Computed values

ZrTiAg (space group I4mm), +1% uniaxial strain along [100]
functional: hybrid DFT (HSE06)
calculated band gap: 0.00 eV

In2AlPAs2 (space group P3m1)
functional: DFT (PBEsol)
lowest optical phonon at the zone centre (negative if imaginary): 44.48 cm⁻¹
mean lattice thermal conductivity at 300 K: 20.93 W/(m K)
lattice thermal conductivity across the c axis at 300 K: 22.85 W/(m K)
lattice thermal conductivity along the c axis at 300 K: 17.08 W/(m K)
mean lattice thermal conductivity at 300 K with a single isotope of each element: 20.98 W/(m K)

TiCrSi4C6 (space group Pmm2)
functional: DFT (PBEsol)
bulk modulus: 200 GPa

Co2PdSn4 (space group R-3m), +2.25% biaxial strain in the (0001) plane, other dimensions held
functional: MACE-MPA-0 (machine-learned potential)
lowest optical phonon at the zone centre (negative if imaginary): 72.50 cm⁻¹

Zr6Sn2O (space group P-3m1)
functional: hybrid DFT (HSE06)
calculated band gap: 0.00 eV

Hf3C2O (space group P-3m1)
functional: r²SCAN+D3(BJ)-ATM
volume: 12.3 Å³/atom

Ti4CuAl3 (space group P4/mmm)
functional: EAM (force field)
volume: 16.7 Å³/atom

Au3NbSe2STe (space group Cm)
functional: PET-OMat-S+D3(BJ) (machine-learned potential)
volume: 26.9 Å³/atom